DFT results

We ran r²SCAN+SOC on BiScBa$_{2}$N$_{6}$ (space group P4/mmm, #123) (under uniaxial strain of +2.4% in the [110] direction) and found that its calculated band gap is 0.00 eV.
We ran HSE06 on Al$_{2}$IrCoBe$_{8}$ (space group P-4m2, #115) (under 3 GPa) and found that its lattice constant a is 4.224 Å, its lattice constant c is 11.94 Å, its density is 5.882 g/cm³, its mean distance to the nearest neighbour is 2.211 Å, its shortest distance from Ir to its first shell of neighbours is 2.475 Å and its longest distance from Ir to its first shell of neighbours is 2.619 Å.